* InTe5 (100) in Cm, outermost layer Te, subsurface Te and In: r²SCAN+rVV10 electron work function 4.20 eV
* FeGa5 (110) in I4/mcm, outermost layer 2 Ga, subsurface Ga: r²SCAN electron work function 4.50 eV
* La2Pd3AuSn2 in P3m1, (10-10) surface, ending in 2 Sn over LaPd2: r²SCAN electron work function 4.27 eV
* La5Si3 in I4/mcm, (001) surface, ending in Si over 2 La: r²SCAN electron work function 3.88 eV
* LaFe4Al8 in I4/mmm, (101) surface, ending in Al over LaFe2Al2: r²SCAN electron work function 3.79 eV
* Y4Rh9Ge5 (10-14) in R-3m, outermost layer Y, subsurface RhGe: r²SCAN electron work function 4.11 eV
* W3Si4 (001) in I4/mmm, outermost layer Si, subsurface W: r²SCAN electron work function 4.52 eV
* WN in Cm, (20-1) surface, ending in N over N and W: r²SCAN electron work function 5.74 eV [expt.: WN (phase not stated): work function = 5 eV]
* V2W2Mo3 (001) in C2/m, outermost layer half a layer of Mo, subsurface V: r²SCAN electron work function 3.66 eV
* Ta2CrB2 (110) in P4/mbm, outermost layer Ta, subsurface 2 Cr: r²SCAN electron work function 4.74 eV
* ZrCuGa2 (001) in P4/mmm, outermost layer half a layer of Ga, subsurface ZrCu: r²SCAN electron work function 4.50 eV
* SmZnTl in P63/mmc, (20-23) surface, ending in Tl over Sm: r²SCAN electron work function 3.77 eV
* Ti2ZnN (10-10) in P6_3/mmc, outermost layer half a layer of N, subsurface Ti2Zn: r²SCAN electron work function 4.21 eV
* ScAuAl (11-22) in P-62c, outermost layer half a layer of Au, subsurface AuAl: r²SCAN electron work function 4.26 eV
* Zr6CoAl2 (0001) in P-62m, outermost layer Zr3Co, subsurface Zr3Al2: r²SCAN electron work function 3.28 eV
* Ti13S24 in P-1, (113) surface, ending in TiS3 (out of Ti6S12) over Ti6S10 (out of Ti7S12) and Ti6S12: r²SCAN electron work function 5.36 eV
* CaPdAgGe2 in I-4m2, (001) surface, ending in Ca over Ge: r²SCAN electron work function 2.64 eV
* YCr4C4 in I4/m, (130) surface, ending in Cr over CrC: r²SCAN electron work function 3.69 eV
* CoGa3 in P42/mnm, (001) surface, ending in Ga over Ga: r²SCAN electron work function 4.12 eV
* TiCrAs (0001) in P-62m, outermost layer Ti3As, subsurface Cr3As2: r²SCAN electron work function 3.49 eV
* Ba2Ag3AlSn4 (001) in P-4m2, outermost layer Ag, subsurface 2 Sn: r²SCAN electron work function 4.02 eV
* Ca2YAu3 (110) in Cmmm, outermost layer half a layer of Au, subsurface Ca, Au and Y: r²SCAN electron work function 3.16 eV
* tetragonal V2O(PO4), (110) surface, outermost layer half a layer of OP, subsurface V2O4: r²SCAN electron work function 4.06 eV
* Pd4S (101) in P-42_1c, outermost layer Pd, subsurface 2 S: r²SCAN electron work function 5.10 eV
* Tb4Bi3 in I-43d, (100) surface, ending in Bi over 2 Tb: r²SCAN+rVV10 electron work function 3.73 eV
* rock salt MnN (100), outermost layer MnN, subsurface MnN: r²SCAN electron work function 3.75 eV
* DyCuGe in P63mc, (0001) surface, ending in half a plane of Dy over Cu: r²SCAN electron work function 2.29 eV
* CaPt2Al2 (001) in I4/mmm, outermost layer Pt, subsurface 2 Al: r²SCAN electron work function 4.34 eV
* Ba2IrCuAl4 (010) in Amm2, outermost layer Ba2IrCuAl4, subsurface Ba2IrCuAl4: r²SCAN electron work function 3.67 eV
* Zr5C4O (10-11) in R-3m, outermost layer Zr, subsurface C: r²SCAN electron work function 3.91 eV
* Sc3ZrO in Cm, (001) surface, ending in Zr over Sc: r²SCAN electron work function 3.59 eV
* B2 TiFe (111), outermost layer Fe, subsurface Ti: r²SCAN electron work function 4.11 eV